| compound | symmetry | case | method | remark | result |
|---|---|---|---|---|---|
| the gas-phase dissociative electron attachment e⁻ + YMe3 → YMe2 + CH3⁻ | - | - | r2SCAN-D4//ωB97X-D3(BJ) | not checked against measurements | E_th (thermochemical, 0 K) 2.70 eV |
| previously adsorbate-free (100) face of MgO loaded with 2.8 HF per square nanometer | - | 1.41 nm² cell | r2SCAN+rVV10 | a rebuilt layer, which a real surface needn't reach; from a provisional projection | average ICOHP of the H-O bonds for added H coordinated to 1 O -9.63 eV; mean H-O bond order (ICOBI) for added H bonded to 1 O 0.76 |
| sapphire (Al₂O₃) | - | zinc at the aluminum position, charge +1, spin 1, about C3 symmetry, nucleus: O with 3 Al at 1.90 to 1.99 Å and 1 Zn at 2.08 Å, with the most spin, mean of 3 alike | HSE06 | - | oxygen-17 hyperfine interaction tensor eigenvalue closest to zero 13.1 MHz; ¹⁷O principal hyperfine coupling constant (middle by magnitude) 13.9 MHz; oxygen-17 hyperfine interaction tensor eigenvalue farthest from zero -74.4 MHz; core-polarisation term of the isotropic ¹⁷O HFCC 24.9 MHz |
| polar orthorhombic (Pca21) ZrO2 with La on 3.12% of the cation sites and Nb on 3.12% of the cation sites | - | stress-free, one quasi-random Zr30LaNbO64 cell, lowest unconstrained path found for polarization reversal in 32 formula units | r2SCAN+rVV10 | not checked against measurements | energy barrier to polarisation reversal, ΔE_b 30.2 meV per formula unit |
| bare W(110) | - | reaction [Cl]* + Hf(NMe2)4 → NMe2* + [Cl]Hf(NMe2)3 (Hf(NMe2)4 = tetrakis(dimethylamido)hafnium) at a full inhibitor layer of trichloro(propyl)silane (bound by Si(nPr)Cl3 → SiC3H7* + 3 Cl*; 1.3 per nm²), 1.48 nm² cell, gas at 10 Pa | transition-state theory on optB88-vdW//r2SCAN+rVV10 | not checked against measurements; from a constrained structure, not a true saddle; with estimated vibrations | log₁₀ of the net reaction rate per surface site (s⁻¹) at 150 °C, side reactions ignored 4.0; log₁₀ of the net reaction rate per surface site (s⁻¹) at 250 °C, side reactions ignored 2.4; log₁₀ of the net reaction rate per surface site (s⁻¹) at 350 °C, side reactions ignored 1.0 |
| amorphous SiO₂ with 4.1 OH/nm² | - | reaction O-H* + MoCl5 → O-MoCl4* + HCl at a full inhibitor layer of (dimethylamino)trimethylsilane (bound by SiMe3(NMe2) + H* → SiC3H9* + C2H7N; 2.8 per nm²), less one molecule per cell,, 1.45 nm² cell, gas at 10 Pa | transition-state theory on optB88-vdW//r2SCAN+rVV10 | not checked against measurements; one patch of a glass that a learned potential made; the slab has a lower form; with estimated vibrations | log₁₀ of the net reaction rate per surface site (s⁻¹) at 250 °C, side reactions ignored -1.5; log₁₀ of the net reaction rate per surface site (s⁻¹) at 400 °C, side reactions ignored -1.3; log₁₀ of the net reaction rate per surface site (s⁻¹) at 550 °C, side reactions ignored -1.2 |
| the gas-phase reaction Ru(Me-amd)2(CO)2 → Ru(Me-amd)2(CO) + CO | - | Me-amd: N,N'-dimethylacetamidinate | r2SCAN+rVV10//PBE0-D3(BJ) | the same calculation in ωB97M-V missed its lab check | molar reaction enthalpy at 298 K 207.6 kJ/mol |
| 1,2,4-triazole adsorbed on bare θ-TaN(0001), ending in Ta | - | coverage 1.12 per nm², intact | rev-vdW-DF2 | the same calculation in r2SCAN+rVV10 missed its lab check; the surface is metastable, as it has a lower form | ΔE_ads (negative means binding) -2.96 eV |
| amorphous Ta2O5 with 4.7 OH per nm² | - | acetic acid adsorbed, 1.27 nm² cell, gas at 10 Pa | transition-state theory on optB88-vdW//r2SCAN+rVV10 | not checked against measurements; one patch of a glass that a learned potential made; the slab has a lower form | log₁₀ of the equilibrium fractional surface coverage of the undissociated molecule at 250 °C, reactions excluded 0.0 |
| CH₃-covered Pt(111) | - | 1.29 nm² cell | rev-vdW-DF2 | at best metastable in rev-vdW-DF2; a forced packing, past saturation | average binding energy per adsorbate at 11.7 per nm², with negative meaning bound -1.46 eV |
| m-phase Hf₀.₅Zr₀.₅O₂ (P21/c), uncompensated V_O site fraction 1.56% | - | clamped to the polar phase's (001) plane at 0% biaxial strain, in its own lowest orientation, one quasi-random Hf16Zr16O63 cell | LDA | not checked against measurements | calculated E_g (counting any defect levels) 1.2 eV |
| HF-promoted aqueous-phase hydrolysis of the Si-O linkage in the Si(OH)₂F-OSiH₃ cluster representing SiO₂ | - | 3 further explicit waters, etchant at 1 mol/L, associative path | r2SCAN-D4/SMD//B3LYP-D4 | this method missed its lab check; the change with temperature is unreliable | decadic logarithm of the Eyring–Polanyi rate per bond in s⁻¹ at 80 °C with etchant at 1 mol dm⁻³ 2.5 |
| baddeleyite-type HfO₂ | - | hydrogen interstitial adjacent to lanthanum at the hafnium position, net spin 0 μB at charge 0 and 1 μB at charge -1 | DD-r2SCAN + one-dimensional multiphonon theory with HSE06 coupling | one charge is never the lowest (negative U); from an extrapolated curve; such values missed their lab check badly, and real capture can be far faster | electron capture cross-section σ_n at room temperature via direct multiphonon emission, defect charge q = 0 before capture 1.1e-14 cm² |
| SiC | P6₃mc | Ni substituting for Si at the C-core basal-plane 30° Shockley partial, 4H polytype, Burgers vector 1/3⟨1-100⟩, line along ⟨11-20⟩, glide plane (0001), core structure: glide set, with its core atoms paired along the line, one defect per 12.3 Å of line | r2SCAN | not checked against measurements | (0/-1) transition level above the bulk valence band maximum for the defect at the dislocation core 1.05 eV; ε(+1/0) − E_VBM in the bulk 0.33 eV; ε(0/-1) − E_VBM in the bulk 0.77 eV; ε(-1/-2) − E_VBM in the bulk 2.13 eV |
| amorphous In-Ga-Zn oxide (In:Ga:Zn = 2:1:2) | - | O atom (bonded to 3 In and 1 Zn; 2.90 Å from the defect) at an O vacancy (charge +2; the missing O was bonded to 3 In and 1 Zn; nearest metals In at 2.1 Å, Zn at 2.1 Å, In at 2.3 Å, In at 2.7 Å and In at 3.3 Å) | HSE06 on r2SCAN geometries | such values missed their lab check; a learned potential made the glass | ¹⁷O NMR quadrupolar coupling parameter C_Q -4.10 MHz |
| amorphous In-Ga-Zn oxide (In:Ga:Zn = 10:1:1) | - | In atom (bonded to 6 O; 3.71 Å from the defect) at interstitial H (charge -1; as H on metal; nearest metals In at 1.8 Å, In at 2.0 Å, Ga at 3.2 Å, In at 3.3 Å and Zn at 3.5 Å) | r2SCAN | not checked against measurements; a learned potential made the glass; usually not the lowest form at this charge; without the cell's charged background, about 0.2 eV higher per unit of positive charge; with the core hole its sign may differ | In 1s binding energy shift in the initial-state approximation, relative to the In mean in the pristine film -0.64 eV; initial-state In 1s core-level shift (CLS) from the same atom's binding energy in the pristine structure -0.41 eV |
| AB-type thermal ALD process for Ir on Ir(111) (A = [Ir(chd)(EtCp)], B = H₂) | - | doses: 10 Pa for 2 s then 100 Pa for 10 s, with 5 s purges, chd: 1,3-cyclohexadiene | a mean-field microkinetic model on rev-vdW-DF2 (worse than guessing on published processes) | this model missed its lab check; the model has no sink for the precursor's carbon, so any that stays limits growth; self-limited growth, with solid C favoured | net growth per cycle (GPC) of Ir at 400 °C 0.99 atoms/nm² |
| Y,Nb co-doped antipolar orthorhombic Pbca ZrO₂ with 6.25% Y and 6.25% Nb on the cation sites | - | clamped to the polar phase's (001) plane at -2% biaxial strain, in its own lowest orientation, one quasi-random Zr28Y2Nb2O64 cell | r2SCAN+rVV10 | not checked against measurements | relative energy with respect to the ferroelectric Pca2_1 film -41.3 meV per formula unit |
| In₄AsP₃ | P-43m | molybdenum interstitial, an ordered alloy | HSE06 | a lower state may be missing; a charge may not be stable; this method missed its lab check | highest stable charge q 4 e |
| gaseous GeMe2F2 | - | name: difluorodimethylgermane | PBE0-D3(BJ)//ωB97X-D3(BJ) | not checked against measurements; the ion is at best metastable; a dipole-bound anion wouldn't show in this basis | adiabatic electron affinity -0.21 eV |
| wurtzite CdSe | - | carbon interstitial | DD-RSH-CAM | a lower state may be missing; spin-orbit coupling matters here, and is left out; a charge may not be stable; this method missed its lab check | (+3/+4) transition level above the valence band 0.09 eV; (+3/+4) transition level below the conduction band 2.02 eV |
| gas-phase reaction [InH2Cl]2 → 2 InH2Cl | - | - | a collision-limit estimate on ωB97M-V//PBE0-D3(BJ) | not checked against measurements | log10(k∞,max/s⁻¹) at 200 °C 3.5; log10(k∞,max/s⁻¹) at 300 °C 6.0; log10(k∞,max/s⁻¹) at 400 °C 7.8 |
| CoCp(CO)2 adsorbed on bare RuAl(110) | - | coverage 1.00 per nm², intact | rev-vdW-DF2 | the same calculation in r2SCAN+rVV10 missed its lab check | ΔE_ads (negative means binding) -3.45 eV |
| O on N's site in a stack of amorphous Ta2O5 between TiN(001) electrodes with 5.2 more O per nm² | - | 4.3 Å inside the electrode from interface 1, at a site bonded to 6 Ti, 8.6×10¹³ per cm² | PBEsol | one site in one model; only its sign was checked against measurements | shift in electron barrier height (positive if the EWF increases) 0.00 eV |
| short-circuited metal-insulator-metal stack (metal: Pt(111), insulator: wurtzite Al₀.₆₇Sc₀.₃₃N(0001)) | - | 8 cation planes thick, ordered alloy with zigzag chains of the rarer cation, fcc Pt strained to fit the film, abrupt single-domain model, with 1/3 N added for each outermost cation at its top interface | r2SCAN+rVV10 | not checked against measurements; such voltages were far off in lab checks, mostly with the wrong sign | (φ_n^top − φ_n^bottom)/e at zero displacement field 0.25 V |
| nitrided SiO₂ film on a 4H-SiC(11-20) substrate | - | Si atom (bonded to 4 O at 1.58 to 1.61 Å; 2.0 Å into the amorphous SiO2 from the interface) in a stack | PBEsol ΔSCF on HSE06 geometries | atoms' shifts narrowly missed their lab check; one small model of the interface; the frozen core made Si's shifts 12% too large in test molecules; includes this model's interface dipole | ΔBE(Si 2p) vs. the 4H-SiC interior mean 2.07 eV; Si 2p core-level shift in the initial-state approximation with respect to the average line inside the 4H-SiC 0.66 eV; final-state term of ΔE_B(Si 2p) relative to the mean line inside the 4H-SiC layer 1.41 eV |
| amorphous In-Ga-Zn-O (In:Ga:Zn = 3:1:2) | - | In atom (bonded to 5 O; 3.13 Å from the defect) at an O vacancy (charge +2; the missing O was bonded to 1 In, 1 Ga and 2 Zn; nearest metals Zn at 2.6 Å, Zn at 2.9 Å, Ga at 3.1 Å, In at 3.1 Å and In at 3.4 Å) | r2SCAN | not checked against measurements; a learned potential made the glass; includes a lasting rearrangement of the glass; without the cell's charged background, about 0.2 eV higher per unit of positive charge; with the core hole its sign may differ | In 1s binding energy shift in the initial-state approximation, relative to the In mean in the pristine film 0.42 eV; initial-state In 1s core-level shift (CLS) from the same atom's binding energy in the pristine structure 0.03 eV |
| Zn | P6₃/mmc | glide on (10-10) with slip vector 1/3[-12-10] | RPBE on r2SCAN geometries | not checked against measurements | unstable stacking energy, atoms relaxed only perpendicular to the fault plane 448 mJ/m² |
| amorphous In-Ga oxide (In:Ga = 1:1) | - | O atom (bonded to 2 In and 1 Ga at 1.89 to 2.14 Å), defect-free, quenched sample 4 | r2SCAN | such values missed their lab check; a learned potential made the glass | ¹⁷O NMR quadrupolar coupling parameter C_Q 4.79 MHz; electric field gradient asymmetry parameter 0.81 |
| face-centered cubic Al(111) with one adsorbed Ti atom in each surface cell | - | 111 Å² surface cell | PBEsol + Boltzmann transport | the same calculation in r2SCAN missed its lab check | complement of the specularity parameter, 1 - p (0 for specular scattering) 0.688; thickness-normalised excess resistivity Δρ·d for one surface of a thick film 6.14 μΩ cm nm; diffuse scattering cross section per defect 21.9 Å²; increase in ρt over the clean surface, normalized to 1 defect per nm² 1.96 μΩ cm nm |
| gaseous NiCl2(SMe2)⁺ | - | cation of: dichloro(dimethyl sulfide)nickel | ωB97M-V//ωB97X-D3(BJ) | a ground state's spin is unsure; spin-contaminated | GS spin multiplicity 2 |
| one F atom replacing one O atom in amorphous In-Ga-Zn oxide (In:Ga:Zn atomic ratio 1:3:6) | - | at an O site originally bonded to Ga at 1.87 Å, Ga at 1.95 Å, Zn at 1.99 Å, Zn at 2.33 Å, Fermi level at the conduction band minimum, against ½F2 and ½O2 | HSE06 | a learned potential made the glass; not checked against measurements; one site in one model | energy required to form the defect in charge state +1 -0.25 eV; energy required to form the defect in charge state -1 0.61 eV |